First-principles data

| formula | symmetry | system | functional | remark | result |
|---|---|---|---|---|---|
| AlBN2 | P3m1 | Si substituting for Al (Si_Al), substitution level 1/9 | DFT-PBEsol | - | unit-cell parameter a 2.834 Å; c 4.683 Å; average nearest-neighbor distance at the 4-coordinate dopant site 1.744 Å; relative change in mean atomic volume -0.805 % |
| GeSiN2O | Cc | (010) surface, 8.5 Å film | DFT (LDA) | doubtful: it includes the strain energy of another functional's geometry | surface energy per unit area 2.1 J/m^2 |
| CoFe | Imma | (001) facet, 15.9 Å thin film | DFT-PBE | - | vacuum work function 4.9 eV |
| LaYO3 | P-3m1 | (11-20) facet, 7.5 Å thin film | hybrid DFT (HSE06) | - | calculated minimum direct energy gap 3.877 eV |